We ran ωB97M-V//r²SCAN+rVV10 on the reaction Zr* + 4 F* + 2 Hhfac(g) → Zr vacancy + ZrF2(hfac)2(g) + 2 HF(g) at a top Zr atom (originally bonded to 6 F; already out on the surface, 6.4 Å from its lattice site) on fluorinated (-111) surface of monoclinic ZrO2 with 18.0 F atoms per nm² (in a rebuilt form of the surface, 1.33 nm² cell) (remark: r2SCAN+rVV10 missed its lab check on which materials etch; the last uptake includes an O atom's return to its site; the surface has many rebuilt forms, and lower ones may exist; the surface is metastable, as it has a lower form) and found that its overall ΔE per removed atom is 2.02 eV.